Computed values

Ge1 Mg2 S4 in Fd3̄m by SevenNet-0 (machine-learned potential) (remark: without LO-TO splitting) -> highest Γ-point phonon frequency 347 cm⁻¹
Cs2 Hf1 O3 in Cmce by r²SCAN (remark: without LO-TO splitting) -> highest Γ-point phonon frequency 841 cm⁻¹
C₁₈H₁₆N₂O₄ in P1̄, at a pressure of 4.5 GPa by r2SCAN+D3(BJ) (remark: without LO-TO splitting) -> highest Γ-point phonon frequency 3265 cm⁻¹
ordered PbCdS₀.₅Se₁.₅ in Cm by MACE-MPA-0 (machine-learned potential) (remark: without LO-TO splitting) -> highest Γ-point phonon frequency 180 cm⁻¹
C2H2N2S in Pnma, at 4 GPa by r2SCAN+D3(BJ) (remark: without LO-TO splitting) -> highest Γ-point phonon frequency 3521 cm⁻¹
Sn2 Ta3 Zr1 in Fmm2 by PET-OMAD-S (machine-learned potential) (remark: without LO-TO splitting) -> highest Γ-point phonon frequency 276 cm⁻¹
Ga3AlTeSe3 in P3m1 by PET-OMAD-S+D3(BJ) (machine-learned potential) (remark: without LO-TO splitting) -> highest Γ-point phonon frequency 408 cm⁻¹
LaCo4Si in Cmmm by MACE-MPA-0 (machine-learned potential) (remark: without LO-TO splitting) -> highest Γ-point phonon frequency 363 cm⁻¹
Al1 Co1 Er1 Ga1 in Cmc2₁ by PET-OMat-S (machine-learned potential) (remark: without LO-TO splitting) -> highest Γ-point phonon frequency 302 cm⁻¹
C4H11NO2Te in Pmn21, at 6 GPa by r2SCAN+D3(BJ) (remark: without LO-TO splitting) -> highest Γ-point phonon frequency 3403 cm⁻¹
Ag2 Al1 Ga1 Ge1 O6 in C2 by MACE-MPA-0 (machine-learned potential) (remark: without LO-TO splitting) -> highest Γ-point phonon frequency 630 cm⁻¹
Cl4 Cs1 In2 Tl1 in P2/m by r²SCAN (remark: without LO-TO splitting) -> highest Γ-point phonon frequency 154 cm⁻¹
Au2 Co1 Cu1 In1 in P3m1 by MACE-MPA-0 (machine-learned potential) (remark: without LO-TO splitting) -> highest Γ-point phonon frequency 204 cm⁻¹
Co4 Cu3 Ni1 in R3̄m by PET-OMat-S (machine-learned potential) (remark: without LO-TO splitting) -> highest Γ-point phonon frequency 287 cm⁻¹
Ag2MnSiSSe3 in Cm by MACE-MPA-0 (machine-learned potential) (remark: without LO-TO splitting) -> highest Γ-point phonon frequency 430 cm⁻¹
Mn1 Se2 Te2 Zn3 in Cmm2 by GGA-PBEsol (remark: not the ground state; without LO-TO splitting) -> highest Γ-point phonon frequency 233 cm⁻¹
As1 Au3 Ba2 Pb4 in P4̄m2 by GGA-PBEsol (remark: without LO-TO splitting) -> highest Γ-point phonon frequency 134 cm⁻¹
A15 V3Ge in Pm-3n by PET-OMat-S (machine-learned potential) (remark: without LO-TO splitting) -> highest Γ-point phonon frequency 252 cm⁻¹
C₁₈H₈N₄O₂ in C2/m, at a pressure of 4 GPa by HSE06+D3(BJ) (remark: without LO-TO splitting) -> highest Γ-point phonon frequency 3268 cm⁻¹
Au1 Bi1 Ni2 in F4̄3m by MACE-MPA-0 (machine-learned potential) (remark: without LO-TO splitting) -> highest Γ-point phonon frequency 118 cm⁻¹
Fe5Ga4Si in P4/mmm by GGA-PBEsol (remark: without LO-TO splitting) -> highest Γ-point phonon frequency 362 cm⁻¹
Cr3Sn in Pm-3n by SOGGA (remark: without LO-TO splitting) -> highest Γ-point phonon frequency 305 cm⁻¹
ordered Cd₀.₅Zn₀.₅Te in R3m, -3% biaxial strain parallel to (0001) by r²SCAN (remark: without LO-TO splitting) -> highest Γ-point phonon frequency 177 cm⁻¹
Gd2 Ge1 Ni8 Pb1 in Immm by PET-OMat-S (machine-learned potential) (remark: without LO-TO splitting) -> highest Γ-point phonon frequency 301 cm⁻¹